[TM] Y-Ti-Nb-Ir compound YTiNbIr2 (space group I-4m2): formation energy = -0.59 eV/atom
[DFT-PBEsol] Cr-Pd compound CrPd12 (space group Im-3) (remark: not the ground state): magnetic moment = 0.06 μB/atom
[DFT-r2SCAN] SrCuZnGe2 (strontium copper zinc germanide) (space group I-4m2): lattice constant a = 4.261 Å, lattice constant c = 10.56 Å, density = 6.269 g/cm³, mean distance to the nearest neighbour = 2.678 Å
[DFT-PBEsol] GaBN2 (space group P3m1), under biaxial strain of -1% in the (0001) plane: lattice constant a = 2.845 Å, lattice constant c = 4.799 Å, density = 5.359 g/cm³, mean distance to the nearest neighbour = 1.645 Å, shortest distance from N to its first shell of neighbours = 1.505 Å, longest distance from N to its first shell of neighbours = 1.924 Å
[DFT-HSE06] KNaBeGeCl6 (space group R3), ε_biax = +2% in the (0001) plane, all other strains zero: mean distance to the nearest neighbour = 2.326 Å, shortest distance from Na to its first shell of neighbours = 2.916 Å, longest distance from Na to its first shell of neighbours = 3.004 Å
[PET-OMat-S (machine-learned potential)] Ta3Nb2VAs3P3 (space group C2), uniaxial [001] strain of +3%: volume = 16.8 Å³/atom
[DFT-r2SCAN] MnRhCoSi (manganese rhodium cobalt silicide) (space group F-43m), under biaxial strain of -2% in the (001) plane: volume = 12.0 Å³/atom
[DFT (LDA)] B2S2O9 (space group C2), under biaxial strain of +1% in the (001) plane: theoretical band gap = 7.09 eV
[WC] Pd-Ni-Ga compound Pd2NiGa (space group P4/mmm): density of states within about 0.2 eV of the Fermi level = 0.979 states/eV per atom, mean Fermi velocity = 2.566 10⁵ m/s, spin polarisation near the Fermi level = -19.08 %, largest spin moment on one atom = 0.260 μB
[DFT-r2SCAN] Ag4SiGeS6 (space group P1), uniaxial [100] strain of +2%: energy relative to the unstrained cell = 1.249 meV/atom, uniaxial stress, positive in tension = 0.980 GPa
[DFT-r2SCAN] CdHgZn2S4 (cadmium mercury zinc sulfide) (space group I-42m): formation energy = -0.72 eV/atom
[DFT (LDA)] Sr-Ir compound Sr2Ir (space group I4/mcm): volume = 27.5 Å³/atom
[MACE-MPA-0 (machine-learned potential)] Hf-Ir-Ni compound Hf2Ir3Ni3 (space group Pmmm), ε_biax = +1.5% in the (010) plane, all other strains zero: energy relative to the unstrained cell = 9.636 meV/atom, mean in-plane stress, positive in tension = 6.845 GPa
[PET-MAD-S 1.6 (machine-learned potential)] MgGeSe2 (space group P4/mmm): volume = 21.6 Å³/atom
[DFT-r2SCAN] Au2BrI, sheet: height between the outermost atoms = 4.298 Å, lattice constant a = 4.310 Å, mean distance from the Au site to its 7 nearest neighbours = 2.844 Å
[MACE-MPA-0 (machine-learned potential)] HfMnGaC (hafnium manganese gallium carbide) (space group P-6m2): elastic constant C44 = 88.31 GPa, Poisson's ratio (Hill average) = 0.257, longitudinal speed of sound in a polycrystal = 4.669 km/s, transverse speed of sound in a polycrystal = 2.670 km/s, elastic Debye temperature = 370.2 K
[MACE-MPA-0 (machine-learned potential)] Ca2CrAs3 (calcium chromium arsenide) (space group P-1): lowest optical phonon at the zone centre (negative if imaginary) = 48.98 cm⁻¹
[r2SCAN+rVV10] C18H8B2N4O4 (space group P-1), at 2 GPa (remark: doubtful): hole mass (harmonic mean over directions) = 0.912 m_e
[DFT-HSE06] Er-Zr-Bi compound ErZrBi (space group P4/nmm), at 4.5 GPa: theoretical band gap = 0.00 eV
[DFT-HSE06] Cs2AuSb (cesium gold antimonide) (space group Cmcm): theoretical band gap = 1.72 eV
[DFT-PBEsol] Pd2TeSeS2 (space group P1), under biaxial strain of +1% in the (001) plane: volume = 21.1 Å³/atom
[optB86b-vdW] NiSe2 (nickel selenide) (space group Pa-3) (remark: doubtful: it includes the strain energy of another functional's geometry): formation energy = -0.27 eV/atom [lab value: formation enthalpy = -26 kcal/mol (298 K)]
[WC] scheelite-type BaWO4, uniaxial [001] strain of -1.2%: theoretical band gap = 4.71 eV
[SevenNet-0 (machine-learned potential)] Cu6Sn (space group R-3m), +2.25% biaxial strain in the (10-10) plane: energy relative to the unstrained cell = 0.207 meV/atom, mean in-plane stress, positive in tension = 0.726 GPa